Crystal; Space group; Case; Method; Result
NaEuS₂; R3̄m; 151Eu Mössbauer parameters; DFT-r2SCAN; Eu Mössbauer isomer shift with respect to EuF₃ -2.0 mm/s
CaEuAu₂Ge₂; Imm2; 151Eu Mössbauer parameters; DFT-r2SCAN; "Eu Mössbauer isomer shift with respect to EuF₃ -9.1 mm/s; quadrupolar coupling constant at the Eu nucleus 3.68 mm/s; zz component of the Eu electric-field-gradient tensor in its principal axis system 2.93 ×10²¹ V/m²; Eu-site field-gradient asymmetry parameter 0.02"
Eu₂Ti₂O₇; Fd3̄m; 151Eu Mössbauer parameters; DFT-r2SCAN; Eu Mössbauer isomer shift with respect to EuF₃ 0.7 mm/s
EuNi5As3; Cmcm; 151Eu Mössbauer spectrum; DFT-r2SCAN; "Eu Mössbauer isomer shift with respect to EuF₃ -10.2 mm/s; quadrupolar coupling constant at the Eu nucleus 1.85 mm/s; zz component of the Eu electric-field-gradient tensor in its principal axis system 1.47 ×10²¹ V/m²; Eu-site field-gradient asymmetry parameter 0.66"